First-principles data

DFT (r2SCAN) predicts that YCa2S3 (No. 71) has a ΔH_f of -2.4 eV/atom.

DFT (r2SCAN) predicts that TiNbMnRh (P4mm) has a reflectance at 450 nm of 54 %, a reflectance at 550 nm of 57 %, a reflectance at 633 nm of 61 % and a reflectance at 650 nm of 61 %.